* Ba3Zr2O7 (space group I4/mmm): SevenNet-0 (machine-learned potential) arithmetic mean of the Voigt and Reuss shear moduli 63.02 GPa, Young's modulus (Voigt–Reuss–Hill average) 160.0 GPa, elastic modulus C11 228.3 GPa, elastic modulus C12 60.56 GPa, elastic modulus C13 68.34 GPa, elastic modulus C33 192.5 GPa